MoZrSiGe (Pmmm, No. 47) | PBEsol | density of electronic states g(E) within roughly 0.2 eV on either side of the Fermi level: 0.556 states/eV per atom | mean carrier speed at the Fermi energy: 5.462 10⁵ m/s
WZrSi2 (Pmmm, No. 47) | r2SCAN+rVV10 | density of electronic states g(E) within roughly 0.2 eV on either side of the Fermi level: 0.514 states/eV per atom | mean carrier speed at the Fermi energy: 5.874 10⁵ m/s
Au3Cu (Pm-3m, No. 221), on the lattice of LiAu3 | PBE (remark: doubtful) | density of electronic states g(E) within roughly 0.2 eV on either side of the Fermi level: 0.270 states/eV per atom | mean carrier speed at the Fermi energy: 9.016 10⁵ m/s
TlErSeTe (R3m, No. 160) | PBE (remark: doubtful) | density of electronic states g(E) within roughly 0.2 eV on either side of the Fermi level: 1.475 states/eV per atom | near-EF spin polarization: -82.71 %
VNbHf2Si4 (Pmmm, No. 47) | rSCAN | density of electronic states g(E) within roughly 0.2 eV on either side of the Fermi level: 0.520 states/eV per atom
NbTiHf2N4 (Cmmm, No. 65), +1% biaxial strain in the (001) plane | PBE | density of electronic states g(E) within roughly 0.2 eV on either side of the Fermi level: 0.408 states/eV per atom
SnHgCo6 (R-3m, No. 166) | PBEsol | density of electronic states g(E) within roughly 0.2 eV on either side of the Fermi level: 1.436 states/eV per atom | near-EF spin polarization: -70.63 % | maximum atom-resolved spin moment: 1.716 Bohr magnetons
ordered Zr0.5Ti0.5N (P4/mmm, No. 123) | RPBE | density of electronic states g(E) within roughly 0.2 eV on either side of the Fermi level: 0.436 states/eV per atom | mean carrier speed at the Fermi energy: 7.065 10⁵ m/s
ordered Hf0.6Ti0.4N (R-3m, No. 166), -2% uniaxial strain along [0001] | PBE | density of electronic states g(E) within roughly 0.2 eV on either side of the Fermi level: 0.345 states/eV per atom | energy difference ΔE with respect to the unstrained lattice: 4.602 meV per atom | uniaxial stress (tension positive): -6.722 GPa
SnGaTi6 (P-6m2, No. 187) | r²SCAN (remark: doubtful) | density of electronic states g(E) within roughly 0.2 eV on either side of the Fermi level: 0.668 states/eV per atom
CrCS (Pmn21), -1.5% uniaxial strain along [001], other dimensions held | PBEsol | density of electronic states g(E) within roughly 0.2 eV on either side of the Fermi level: 0.622 states/eV per atom | energy difference ΔE with respect to the unstrained lattice: 3.262 meV per atom | uniaxial stress (tension positive): -6.310 GPa
dhcp aluminum (P63/mmc, No. 194), +3% biaxial strain in the (0001) plane | revPBE | density of electronic states g(E) within roughly 0.2 eV on either side of the Fermi level: 0.425 states/eV per atom | mean carrier speed at the Fermi energy: 12.68 10⁵ m/s
PtCdSeTe (P4/mmm) | PBEsol | density of electronic states g(E) within roughly 0.2 eV on either side of the Fermi level: 0.396 states/eV per atom | mean carrier speed at the Fermi energy: 8.902 10⁵ m/s
ordered Ta0.5Nb0.5N (P-6m2, No. 187), -1.2% biaxial strain in the (0001) plane | r²SCAN | density of electronic states g(E) within roughly 0.2 eV on either side of the Fermi level: 0.044 states/eV per atom
Al2CuCo (P4/mmm, No. 123) | PBE | density of electronic states g(E) within roughly 0.2 eV on either side of the Fermi level: 0.361 states/eV per atom | near-EF spin polarization: 1.92 % | polycrystalline shear modulus in the Voigt-Reuss-Hill approximation: 69.18 GPa | Hill Young's modulus EH: 178.4 GPa | elastic stiffness constant C11: 202.6 GPa | elastic stiffness constant C12: 103.2 GPa
NbTiSi2 (Pmmm) | revPBE | density of electronic states g(E) within roughly 0.2 eV on either side of the Fermi level: 0.602 states/eV per atom | mean carrier speed at the Fermi energy: 4.511 10⁵ m/s
sc arsenic | PBE | density of electronic states g(E) within roughly 0.2 eV on either side of the Fermi level: 0.439 states/eV per atom | mean carrier speed at the Fermi energy: 15.76 10⁵ m/s | polycrystalline shear modulus in the Voigt-Reuss-Hill approximation: 39.15 GPa | Hill Young's modulus EH: 101.0 GPa | elastic stiffness constant C11: 181.9 GPa | elastic stiffness constant C12: 29.20 GPa [expt.: As (R-3m): Young's modulus = 75.8 GPa]
MoHfS4 (Pm, No. 6) | PBE | density of electronic states g(E) within roughly 0.2 eV on either side of the Fermi level: 0.531 states/eV per atom
Ni3Cu5 (P2/m) | LDA (remark: doubtful) | density of electronic states g(E) within roughly 0.2 eV on either side of the Fermi level: 0.848 states/eV per atom
Ni3Pd (C2/m) | WC | density of electronic states g(E) within roughly 0.2 eV on either side of the Fermi level: 1.565 states/eV per atom | near-EF spin polarization: -78.64 % | maximum atom-resolved spin moment: 0.746 Bohr magnetons
InBN2 (P-6m2, No. 187), on the lattice of GaBN2 | r²SCAN | density of electronic states g(E) within roughly 0.2 eV on either side of the Fermi level: 0.158 states/eV per atom | mean carrier speed at the Fermi energy: 3.589 10⁵ m/s
niobium diselenide (R-3m, No. 166) | rev-vdW-DF2 | density of electronic states g(E) within roughly 0.2 eV on either side of the Fermi level: 0.627 states/eV per atom | mean carrier speed at the Fermi energy: 4.406 10⁵ m/s
CuInO2 (P3m1) | PBEsol | density of electronic states g(E) within roughly 0.2 eV on either side of the Fermi level: 0.428 states/eV per atom | mean carrier speed at the Fermi energy: 1.965 10⁵ m/s
Ga2InAs2Sb (P3m1, No. 156), +2% biaxial strain in the (10-10) plane | LDA (remark: doubtful) | density of electronic states g(E) within roughly 0.2 eV on either side of the Fermi level: 0.032 states/eV per atom
CuSn2 (I4/mmm), on the lattice of AgSn2 | RPBE | density of electronic states g(E) within roughly 0.2 eV on either side of the Fermi level: 0.417 states/eV per atom | mean carrier speed at the Fermi energy: 8.404 10⁵ m/s
NbZrN2 (P-6m2, No. 187) | PBEsol | density of electronic states g(E) within roughly 0.2 eV on either side of the Fermi level: 0.377 states/eV per atom | mean carrier speed at the Fermi energy: 4.332 10⁵ m/s
TaHf2Se6 (P-3m1, No. 164), on the lattice of Hf2VSe6 | MS2 | density of electronic states g(E) within roughly 0.2 eV on either side of the Fermi level: 0.280 states/eV per atom
beta-titanium | PBE | density of electronic states g(E) within roughly 0.2 eV on either side of the Fermi level: 2.315 states/eV per atom | mean carrier speed at the Fermi energy: 2.936 10⁵ m/s | E − E_hcp: 111.4 meV per atom
rhombohedral antimony (R-3m, No. 166) | RPBE (remark: doubtful: the k-mesh, or the interpolation on it, may be too coarse) | density of electronic states g(E) within roughly 0.2 eV on either side of the Fermi level: 0.070 states/eV per atom
L12 Rh3Hf | PBEsol | density of electronic states g(E) within roughly 0.2 eV on either side of the Fermi level: 0.870 states/eV per atom | mean carrier speed at the Fermi energy: 4.351 10⁵ m/s | direction-averaged ωp: 6.121 eV | directionally averaged resistivity–mean free path product: 7.016 10⁻¹⁶ Ω m²
CsCl-type iron rhodium | r²SCAN | density of electronic states g(E) within roughly 0.2 eV on either side of the Fermi level: 0.852 states/eV per atom | mean carrier speed at the Fermi energy: 3.240 10⁵ m/s | near-EF spin polarization: -82.29 % | maximum atom-resolved spin moment: 3.379 Bohr magnetons [expt.: ordered moment = 3.2 μB (CsCl type, for Fe, ferromagnetic phase, above transition, neutron diffraction)]
Nb3HfSi4 (Pm, No. 6) | PBEsol | density of electronic states g(E) within roughly 0.2 eV on either side of the Fermi level: 0.507 states/eV per atom